transition-state theory on optB88-vdW//r2SCAN+rVV10 predicts that RuO4 adsorbed on a full inhibitor layer of HCOOH (bound by HCOOH → CHO2* + ½ H2; 7.6 per nm²), less one molecule per cell, on bare (0001) face of ruthenium (lateral cell area: 1.57 nm²) (remark: not checked against measurements; the inhibitors move aside, over an unknown barrier; with estimated vibrations) has a Arrhenius activation energy of molecular desorption (250 °C) of 2.22 eV, a log10 of the rate constant of molecular desorption in s⁻¹ (150 °C) of -8.7, a log10 of the rate constant of molecular desorption in s⁻¹ (250 °C) of -3.6 and a log10 of the rate constant of molecular desorption in s⁻¹ (350 °C) of -0.2.
transition-state theory on ωB97M-V//r2SCAN+rVV10 gives Mo(CO)6 adsorbed on SiOCH model surface of methylated a-SiO₂ (2.8 Si-CH₃/nm², 1.4 OH/nm²) (lateral cell area: 1.45 nm²) (remark: not checked against measurements; one patch of a glass that a learned potential made; the slab may have a lower form) a Arrhenius activation energy of molecular desorption (250 °C) of 0.52 eV, a log10 of the rate constant of molecular desorption in s⁻¹ (150 °C) of 10.6, a log10 of the rate constant of molecular desorption in s⁻¹ (250 °C) of 11.9 and a log10 of the rate constant of molecular desorption in s⁻¹ (350 °C) of 12.7.
transition-state theory on optB88-vdW//r2SCAN+rVV10 predicts that bis(ethylcyclopentadienyl)ruthenium adsorbed on a full inhibitor layer of acetic acid (bound by AcOH + NH2* → C2H3O2* + NH3; 4.3 per nm²), less one molecule per cell, on amorphous Si3N4 with 4.3 NH2 and 4.3 NH per nm² (1.16 nm² cell) (remark: not checked against measurements; one patch of a glass that a learned potential made; the slab has a lower form; with estimated vibrations) has a Arrhenius activation energy of molecular desorption (250 °C) of 1.04 eV, a log10 of the rate constant of molecular desorption in s⁻¹ (150 °C) of 5.9, a log10 of the rate constant of molecular desorption in s⁻¹ (250 °C) of 8.2 and a log10 of the rate constant of molecular desorption in s⁻¹ (350 °C) of 9.8.
transition-state theory on ωB97M-V//r2SCAN+rVV10 gives tetrakis(ethylmethylamido)hafnium adsorbed on a-Al₂O₃ with an OH site density of 7.2 sites/nm² (lateral cell area: 2.22 nm²) (remark: not checked against measurements; includes a surface proton's move; one patch of a glass that a learned potential made; the slab has a lower form) a Arrhenius activation energy of molecular desorption (250 °C) of 1.59 eV, a log10 of the rate constant of molecular desorption in s⁻¹ (150 °C) of 3.4, a log10 of the rate constant of molecular desorption in s⁻¹ (250 °C) of 7.1, a log10 of the rate constant of molecular desorption in s⁻¹ (350 °C) of 9.5 and a log10 of the rate constant of molecular desorption in s⁻¹ (450 °C) of 11.3.
transition-state theory on optB88-vdW//r2SCAN+rVV10 gives MoCl5 adsorbed on a full inhibitor layer of benzotriazole (bound by benzotriazole → C6H4N3* + ½ H2; 5.0 per nm²) on bare TiN(100) slab (lateral cell area: 1.78 nm²) (remark: not checked against measurements; its electronic state is in doubt; the adsorbed precursor is ionized, so this holds only at about one per cell; with estimated vibrations) a Arrhenius activation energy of molecular desorption (400 °C) of 1.05 eV, a log10 of the rate constant of molecular desorption in s⁻¹ (250 °C) of 6.7, a log10 of the rate constant of molecular desorption in s⁻¹ (400 °C) of 9.0 and a log10 of the rate constant of molecular desorption in s⁻¹ (550 °C) of 10.4.
transition-state theory on r2SCAN+rVV10 gives bis(ethylbenzene)molybdenum adsorbed on a full inhibitor layer of acetylacetone (enol) (bound by Hacac → C5H7O2* + ½ H2; 2.7 per nm²) on bare W(110) (1.48 nm² cell) (remark: not checked against measurements; with estimated vibrations) a Arrhenius activation energy of molecular desorption (250 °C) of 0.65 eV, a log10 of the prefactor of molecular desorption in s⁻¹ (250 °C) of 18.4, a log10 of the rate constant of molecular desorption in s⁻¹ (150 °C) of 10.7 and a log10 of the rate constant of molecular desorption in s⁻¹ (250 °C) of 12.2.
transition-state theory on r2SCAN+rVV10 predicts that (cyclopentadienyl)tris(dimethylamido)hafnium adsorbed on a full inhibitor layer of 2,2,6,6-tetramethyl-3,5-heptanedione (enol) (bound by Hthd + OH* → C11H19O2* + H2O; 1.7 per nm²), less one molecule per cell, on a-HfO₂ with an OH site density of 6.7 sites/nm² (lateral cell area: 1.19 nm²) (remark: not checked against measurements; one patch of a glass that a learned potential made; with estimated vibrations) has a Arrhenius activation energy of molecular desorption (250 °C) of 1.02 eV, a log10 of the prefactor of molecular desorption in s⁻¹ (250 °C) of 19.1, a log10 of the rate constant of molecular desorption in s⁻¹ (150 °C) of 6.9, a log10 of the rate constant of molecular desorption in s⁻¹ (250 °C) of 9.2 and a log10 of the rate constant of molecular desorption in s⁻¹ (350 °C) of 10.8.
transition-state theory on r2SCAN+rVV10 predicts that bis(cyclopentadienyl)dimethylhafnium adsorbed on amorphous MoO3 with 4.1 OH per nm² (a model of molybdenum's native oxide) (1.46 nm² cell) (remark: not checked against measurements; one patch of a glass that a learned potential made) has a Arrhenius activation energy of molecular desorption (250 °C) of 0.79 eV, a log10 of the prefactor of molecular desorption in s⁻¹ (250 °C) of 18.1, a log10 of the rate constant of molecular desorption in s⁻¹ (150 °C) of 8.7, a log10 of the rate constant of molecular desorption in s⁻¹ (250 °C) of 10.5, a log10 of the rate constant of molecular desorption in s⁻¹ (350 °C) of 11.7 and a log10 of the rate constant of molecular desorption in s⁻¹ (450 °C) of 12.6.
transition-state theory on optB88-vdW//r2SCAN+rVV10 predicts that bis(tert-butylimido)bis(dimethylamido)molybdenum adsorbed on a full inhibitor layer of bis(dimethylamino)dimethylsilane (bound by SiMe2(NMe2)2 → SiC6H17N2* + ½ H2; 2.0 per nm²), less one molecule per cell, on bare (110) face of molybdenum (lateral cell area: 1.54 nm²) (remark: not checked against measurements; the inhibitors move aside, over an unknown barrier; with estimated vibrations) has a Arrhenius activation energy of molecular desorption (250 °C) of 1.57 eV, a log10 of the rate constant of molecular desorption in s⁻¹ (150 °C) of 4.5, a log10 of the rate constant of molecular desorption in s⁻¹ (250 °C) of 8.1 and a log10 of the rate constant of molecular desorption in s⁻¹ (350 °C) of 10.6.
transition-state theory on r2SCAN+rVV10 predicts that bis(ethylcyclopentadienyl)ruthenium adsorbed on a full inhibitor layer of methanesulfonic acid (bound by MeSO3H → CH3SO3* + ½ H2; 5.4 per nm²), less one molecule per cell, on bare (111) face of copper (lateral cell area: 1.48 nm²) (remark: not checked against measurements; the reference layer relaxed to a lower form; with estimated vibrations) has a Arrhenius activation energy of molecular desorption (250 °C) of 0.73 eV, a log10 of the prefactor of molecular desorption in s⁻¹ (250 °C) of 18.2, a log10 of the rate constant of molecular desorption in s⁻¹ (150 °C) of 9.6, a log10 of the rate constant of molecular desorption in s⁻¹ (250 °C) of 11.2 and a log10 of the rate constant of molecular desorption in s⁻¹ (350 °C) of 12.3.